DFT results

Formula, Symmetry, Theory, Remark, Energy of mixing from Ti2Co2NiAl and Nb2Co2NiAl in the Cmmm structure [meV/atom]
AlNiCo2NbTi, No. 12, DFT-PBEsol, doubtful: the cell and its end members may not have kept one structure, 27.25